Formula & System & Method & Remark & Thermodynamic charge transition level ε(0/-1) referenced to the GaN valence band maximum [eV] \\
\hline
Cl-decorated V_O near the interface between SiO$_{2}$ and the polar GaN surfaces & 0.7 Å into the amorphous SiO2 from interface 1, the Ga face, (0001), of GaN against SiO2 & TASK & one site in one model; a metastable level in HSE06; includes a wider rearrangement of the stack; the same calculation in HSE06 missed its lab check & 2.18 \\